LDA gives a neutral chlorine-site vacancy (VCl) (site 2 of 3) in MnCaCl6 (C2, no. 5) (32-site supercell, all Δμ = 0 relative to the elemental phases) (remark: doubtful: it includes the strain energy of another functional's geometry) a formation energy of 1.4 eV. PBEsol predicts that the neutral Pt vacancy in La-Rh-Pt-Al compound LaRhPtAl$_{2}$ (P4/nmm, no. 129) (30-atom cell, from the pure elements) has a formation energy of 3.3 eV. rev-vdW-DF2 gives the neutral Ga vacancy in Sc-Rh-Pd-Ga compound Sc$_{3}$Rh$_{2}$PdGa$_{3}$ (P31m, no. 157) (27-atom cell, from the pure elements) (remark: doubtful: it includes the strain energy of another functional's geometry) a formation energy of 2.0 eV. HSE06 gives a neutral C vacancy (next to 4 Hf and 2 Zr) in Hf3ZrC4 (Pm-3m) (32-atom cell, from the pure elements) (remark: doubtful: it includes the strain energy of another functional's geometry) a formation energy of 1.2 eV. PET-MAD-S 1.6 (machine-learned potential) predicts that the neutral Ga vacancy (site 5 of 6) in InGa$_{3}$TeSe$_{3}$ (P1, no. 1) (32-atom cell, from the pure elements) (remark: doubtful: it includes the strain energy of another functional's geometry) has a formation energy of 2.2 eV. PBEsol predicts that the neutral Ca vacancy in Ca-Rh-Pd compound Ca$_{2}$RhPd (Fm-3m, no. 225) (32-atom cell, from the pure elements) (remark: doubtful) has a formation energy of 3.4 eV. r2SCAN gives neutral interstitial O in Sr-Ca-Pt compound SrCa$_{2}$Pt (Pnma, no. 62) (32-atom cell, from the pure elements) a formation energy of -5.6 eV. r2SCAN predicts that the neutral Al vacancy (site 1 of 2) in Sc-Ag-Al compound Sc$_{4}$AgAl$_{3}$ (Pmmm, no. 47) (32-atom cell, from the pure elements) has a formation energy of 1.7 eV. MS-PBEl gives a neutral Nb-on-Ba antisite defect (site 1 of 2) in barium niobium titanium oxide (Ba$_{3}$NbTi$_{2}$O$_{9}$) (P-3m1, no. 164) (30-atom cell, from the pure elements) (remark: doubtful: it includes the strain energy of another functional's geometry) a formation energy of 5.5 eV. PET-OMAD-S (machine-learned potential) gives a neutral Al-on-Ag antisite defect (site 2 of 3) in Ag-Al compound Ag$_{3}$Al$_{5}$ (P4mm, no. 99) (32-atom cell, Al-rich) a formation energy of -0.1 eV. LDA predicts that the neutral Sc vacancy (14-fold site) in Sc-Co-Ag compound Sc$_{3}$CoAg$_{2}$ (Cmmm, no. 65) (36-atom cell, from the pure elements) (remark: doubtful: it includes the strain energy of another functional's geometry) has a formation energy of 2.1 eV. LDA predicts that the neutral Br vacancy in VBr$_{2}$I (Cmcm, no. 63) (32-atom cell, from the pure elements) (remark: doubtful: it includes the strain energy of another functional's geometry) has a formation energy of 2.9 eV. r2SCAN+D3(BJ) gives the neutral Y vacancy in yttrium aluminum oxide (Y$_{3}$AlO$_{6}$) (R-3, no. 148) (40-atom cell, from the pure elements) (remark: doubtful: it includes the strain energy of another functional's geometry) a formation energy of 14.2 eV. HSE06+D3(BJ) gives neutral interstitial O in silver rhodium bromide (Ag$_{2}$RhBr$_{6}$) (P-31m, no. 162) (27-atom cell, from the pure elements) (remark: doubtful: it includes the strain energy of another functional's geometry) a formation energy of 0.8 eV. SevenNet-0 (machine-learned potential) gives the neutral In vacancy (site 2 of 8) in In$_{4}$P$_{2}$AsSb (Cm, no. 8) (32-atom cell, from the pure elements) a formation energy of 1.6 eV. LDA predicts that the neutral Cd vacancy (site 3 of 4) in Cd$_{4}$ZnS$_{4}$Se (Cm, no. 8) (30-atom cell, from the pure elements) (remark: doubtful: it includes the strain energy of another functional's geometry) has a formation energy of 4.0 eV. r2SCAN predicts that the neutral Ge vacancy in ZnGeN$_{2}$ (R3m, no. 160) (28-atom cell, from the pure elements) has a formation energy of 4.6 eV. HSE06 predicts that the neutral Fe vacancy in iron vanadium oxide (FeVO$_{4}$) (Imma, no. 74) (24-atom cell, from the pure elements) (remark: doubtful: it includes the strain energy of another functional's geometry) has a formation energy of 10.3 eV. PBEsol gives a neutral La interstitial in La2Ru3CoGa4 (P-4m2) (30-atom cell, from the pure elements) a formation energy of 3.0 eV. r2SCAN+rVV10+SOC gives a neutral native Sb interstitial in calcium antimonide (CaSb$_{3}$) (C2/m, no. 12) (32-atom cell, Sb-rich) (remark: doubtful: it includes the strain energy of another functional's geometry) a formation energy of 1.5 eV. PBEsol gives the neutral In vacancy (next to 1 As and 3 Sb) in InAlAsSb (R3m, no. 160) (32-atom cell, from the pure elements) (remark: doubtful) a formation energy of 1.5 eV. PBEsol predicts that the neutral Zr vacancy in cubic FeZrF$_{6}$ (32-atom cell, from the pure elements) has a formation energy of 10.4 eV. PBEsol gives the neutral Te vacancy in barium palladium telluride (BaPdTe) (P6$_{3}$/mmc, no. 194) (24-atom cell, from the pure elements) a formation energy of 4.0 eV. r2SCAN+D3(BJ) predicts that a neutral S-on-Hf antisite defect in HfZrS$_{3}$Te (P-3m1, no. 164) (36-atom cell, from the pure elements) has a formation energy of 7.2 eV.